First-principles data

We ran r2SCAN+rVV10 on Sr2Sb2Se5 (space group Ima2) and found that its field gradient Vzz (Sr) is -4.20 ×10²¹ V/m², its field gradient's asymmetry (Sr) is 0.48, its quadrupole coupling size (Sr) is 31.0 MHz and its highest NQR line (Sr) is 5.06 MHz.
We ran r2SCAN+rVV10 on C10H10Cl4MnN2 (space group C2/c) and found that its field gradient Vzz (N) is 1.64 ×10²¹ V/m², its field gradient's asymmetry (N) is 0.22, its quadrupole coupling size (N) is 0.808 MHz, its highest NQR line (N) is 0.650 MHz, its field gradient Vzz (Mn) is 1.68 ×10²¹ V/m² and its field gradient's asymmetry (Mn) is 0.39.
When Mg2PbBi2 (space group P-3m1) is calculated with r2SCAN+rVV10, the field gradient Vzz (Mg) is 0.061 ×10²¹ V/m², the field gradient's asymmetry (Mg) is 0.00, the quadrupole coupling size (Mg) is 0.293 MHz, the highest NQR line (Mg) is 0.088 MHz, the field gradient Vzz (Pb) is 2.58 ×10²¹ V/m² and the field gradient's asymmetry (Pb) is 0.00.
When Sc3Zr3PdTe2 (space group P-62m) is calculated with r²SCAN, the field gradient Vzz (Sc) is -2.65 ×10²¹ V/m², the field gradient's asymmetry (Sc) is 0.10, the quadrupole coupling size (Sc) is 14.1 MHz, the highest NQR line (Sc) is 3.02 MHz, the field gradient Vzz (Zr) is -5.21 ×10²¹ V/m² and the field gradient's asymmetry (Zr) is 0.82.
We ran r²SCAN on La3Au2N (space group C2/c) and found that its field gradient Vzz (N) is 2.84 ×10²¹ V/m², its field gradient's asymmetry (N) is 0.12, its quadrupole coupling size (N) is 1.40 MHz and its highest NQR line (N) is 1.09 MHz.
When LaPd9Sn2 (space group P4/mmm) is calculated with r²SCAN, the field gradient Vzz (La) is -1.02 ×10²¹ V/m², the field gradient's asymmetry (La) is 0.00, the quadrupole coupling size (La) is 5.07 MHz, the highest NQR line (La) is 1.09 MHz, the field gradient Vzz (Sn) is -2.02 ×10²¹ V/m² and the field gradient's asymmetry (Sn) is 0.00.
When LaPt3Au2 (space group P6/mmm) is calculated with r²SCAN, the field gradient Vzz (La) is 9.64 ×10²¹ V/m², the field gradient's asymmetry (La) is 0.00, the quadrupole coupling size (La) is 48.0 MHz and the highest NQR line (La) is 10.3 MHz.
When BaAg2Ta2O7 (space group I4/mmm) is calculated with r²SCAN, the field gradient Vzz (Ta) is -3.11 ×10²¹ V/m², the field gradient's asymmetry (Ta) is 0.00, the quadrupole coupling size (Ta) is 239 MHz and the highest NQR line (Ta) is 51.1 MHz.